B4P3Sb [Amm2], -0.75% uniaxial strain along [001] by PET-MAD-S 1.6 (machine-learned potential) => total energy per atom referenced to zero strain 0.595 meV/atom, uniaxial stress σ (positive in tension) -1.881 GPa
Cd2Zn3S2Se3 [Imm2, orthorhombic], biaxial ε_∥ = +1.5%, (001) plane by RS-DDH => theoretical min. direct gap 2.116 eV
Mg2CuGaSe4 [I-42m, tetragonal], uniaxial strain ∥ [110]: +1.6% by DFT-PBEsol (remark: doubtful) => static dielectric constant κ 9.8
Ag2InBS4 [I-4, tetragonal] by GW (G₀W₀@r2SCAN) => theoretical min. direct gap 2.317 eV